According to HSE06 hybrid DFT, Ni3AgSn3 (Cm) (on the lattice of Ni3CuSn3) has a density of electronic states g(E) within roughly 0.2 eV on either side of the Fermi level of 0.362 states/eV per atom.
At the r2SCAN meta-GGA level, W2Al3C5 (R-3m) shows a density of electronic states g(E) within roughly 0.2 eV on either side of the Fermi level of 0.316 states/eV per atom.
At the DFT (PBEsol) level, VCu5 (Cmmm) shows a density of electronic states g(E) within roughly 0.2 eV on either side of the Fermi level of 0.719 states/eV per atom, a spin polarization near the Fermi level of 24.68 % and a largest on-site spin moment of 1.596 μB.
At the PBEsol+SOC level, Rb3OsS4 (I4/mmm) shows a density of electronic states g(E) within roughly 0.2 eV on either side of the Fermi level of 0.737 states/eV per atom, a largest on-site spin moment of 0.207 μB and a magnitude of the largest atomic orbital magnetic moment of 0.027 μB.
At the r2SCAN meta-GGA level, Ba2CoKN (P4/mmm) shows a density of electronic states g(E) within roughly 0.2 eV on either side of the Fermi level of 0.657 states/eV per atom, an elastic modulus C11 of 57.55 GPa, an elastic modulus C12 of 6.55 GPa, an elastic modulus C13 of 17.87 GPa, an elastic modulus C33 of 156.7 GPa and an elastic modulus C44 of 15.60 GPa.
At the HSEsol level, SrAg2Al2 (P4/nmm) (remark: doubtful) shows a density of electronic states g(E) within roughly 0.2 eV on either side of the Fermi level of 0.430 states/eV per atom.
According to r2SCAN+rVV10, V6NO (R-3) (lattice fixed to that of Ti6NO) has a density of electronic states g(E) within roughly 0.2 eV on either side of the Fermi level of 1.114 states/eV per atom.
At the DFT (PBEsol) level, TiB (titanium monoboride) (Pnma) (under biaxial strain of -1.2% in the (010) plane) shows a density of electronic states g(E) within roughly 0.2 eV on either side of the Fermi level of 0.492 states/eV per atom, an energy relative to the unstrained structure of 5.256 meV/atom and an average in-plane stress (tensile positive) of -6.756 GPa.
According to HISS+SOC, TiNb5NiPt (Pmm2) (under biaxial strain of +0.75% in the (100) plane) has a density of electronic states g(E) within roughly 0.2 eV on either side of the Fermi level of 0.535 states/eV per atom.
At the LAK level, Hf3Rh2PdAl3 (P-62m) (-3% (0001) biaxial strain, out-of-plane dimension fixed) shows a density of electronic states g(E) within roughly 0.2 eV on either side of the Fermi level of 0.385 states/eV per atom.
At the OFR2 level, Ba2CuBr6 (I4/mmm) shows a density of electronic states g(E) within roughly 0.2 eV on either side of the Fermi level of 0.336 states/eV per atom.
At the optB88-vdW level, Ti3Ni2Ga3 (P-62m) shows a density of electronic states g(E) within roughly 0.2 eV on either side of the Fermi level of 0.787 states/eV per atom.
According to optB86b-vdW, Nb3Hf3GeSi2 (P-62m) (on the lattice of Zr3Hf3GeSi2) has a density of electronic states g(E) within roughly 0.2 eV on either side of the Fermi level of 0.533 states/eV per atom.
According to mBEEF, ScFeCo (Imma) has a density of electronic states g(E) within roughly 0.2 eV on either side of the Fermi level of 0.482 states/eV per atom, a spin polarization near the Fermi level of -33.42 % and a largest on-site spin moment of 2.560 μB.
At the r2SCAN+D3(BJ) level, CaAuAs (P-6m2) (uniaxially strained by +2.4% along [1-100]) shows a density of electronic states g(E) within roughly 0.2 eV on either side of the Fermi level of 0.225 states/eV per atom and a mean Fermi speed of 4.316 10⁵ m/s.
At the r2SCAN-L level, Sb4SeTe5 (Imm2) (at 3 GPa) shows a density of electronic states g(E) within roughly 0.2 eV on either side of the Fermi level of 0.621 states/eV per atom.
At the HSE06 hybrid DFT level, Ti3HfC4 (Cmmm) (under biaxial strain of -1% in the (001) plane) shows a density of electronic states g(E) within roughly 0.2 eV on either side of the Fermi level of 0.095 states/eV per atom.
According to rMGGAC, HfCuSiAs (P4/nmm) (under +2.25% shear between [001] and [100]) (remark: doubtful: the run may have ended in a false, metastable or unconverged electronic or spin state) has a density of electronic states g(E) within roughly 0.2 eV on either side of the Fermi level of 0.154 states/eV per atom.
At the DFT (PBEsol) level, body-centered cubic aluminium (at 2.5 GPa) shows a density of electronic states g(E) within roughly 0.2 eV on either side of the Fermi level of 0.413 states/eV per atom and a mean Fermi speed of 16.15 10⁵ m/s.
At the r2SCAN-L level, MnS2 (manganese disulphide) (Fmm2) shows a density of electronic states g(E) within roughly 0.2 eV on either side of the Fermi level of 0.714 states/eV per atom, a mean Fermi speed of 2.101 10⁵ m/s, a spin polarization near the Fermi level of -17.21 % and a largest on-site spin moment of 3.067 μB. In the lab, MnS2 (pyrite, Pa-3) shows an ordered moment of 5 μB (for Mn).
According to r2SCAN+SOC, Au4AgIn (Cmmm) has a density of electronic states g(E) within roughly 0.2 eV on either side of the Fermi level of 0.294 states/eV per atom.
At the DFT (PBEsol) level, MgCuSb (P6_3/mmc) shows a density of electronic states g(E) within roughly 0.2 eV on either side of the Fermi level of 0.158 states/eV per atom.
According to r2SCAN+D3(BJ), NbSn2Se2S4 (C2/m) (under biaxial strain of +1.5% in the (001) plane) has a density of electronic states g(E) within roughly 0.2 eV on either side of the Fermi level of 0.246 states/eV per atom, an energy relative to the unstrained structure of 2.855 meV/atom and an average in-plane stress (tensile positive) of 1.213 GPa.
According to DFT (PBEsol), BaPdF5 (Immm) (+1% (001) biaxial strain, out-of-plane dimension fixed) has a density of electronic states g(E) within roughly 0.2 eV on either side of the Fermi level of 0.089 states/eV per atom, an energy relative to the unstrained structure of 1.744 meV/atom and an average in-plane stress (tensile positive) of 1.549 GPa.